First-principles data

## LaWB₄ (No. 65)
PET-OMat-S (machine-learned potential) results
incompressibility: 196 GPa

## Ca₂Cu₃ZnGa₄ (No. 115), neutral Zn_Ga center (site 1 of 3), 30 atoms/cell
hybrid DFT (HSE06) results
density of states within about 0.4 eV of the Fermi energy: 0.334 states/eV per atom

## Cu₂ZnGeSTe₃ (No. 8)
DFT (r2SCAN) results
a-axis lattice constant: 8.230 Å
unit cell dimension b: 8.304 Å
lattice parameter c: 7.086 Å

## RbK₂I₃ (No. 71)
PET-OMat-S (machine-learned potential) results
remark: without LO-TO splitting
highest optical phonon frequency at Γ: 97 cm⁻¹

## In3Al2N4As (R3m), (11-20) surface, 3.5 Å film
DFT (r2SCAN) results
CBM depth below vacuum: 3.82 eV

## Zr8Se3S (Imm2)
DFT (PBEsol) results
remark: doubtful: the average over energy may be far from the value at the Fermi level itself, and can even change the other way
density of states within about 0.4 eV of the Fermi energy: 0.603 states/eV per atom

## Ca₅AuZn₄ (No. 123), neutral V_Ca center (site 2 of 3), supercell size: 40 atoms, reference: pure elements
SevenNet-l3i5 (machine-learned potential) results
energy of formation: 1.38 eV

## ordered Mg₂Si₀.₂₅Sn₀.₇₅ (No. 221), (111) surface, 11.5 Å slab
DFT (LDA) results
IP: 3.53 eV

## LiZrRhPb (No. 216), (110) surface, 9.2 Å slab
rMS-RPBEl results
CBM depth below vacuum: 2.87 eV

## In2GaAl3N6 (Pm), neutral N interstitial, 24-atom cell, from the pure elements
BEEF-vdW results
remark: doubtful: it includes the strain energy of another functional's geometry
energy of formation: 3.91 eV

## In2GaAlSe6 (C2/c)
HISS results
calculated bandgap: 1.80 eV

## CuAl2Se4 (P-42m)
DFT (PBEsol) results
density of states within about 0.4 eV of the Fermi energy: 0.485 states/eV per atom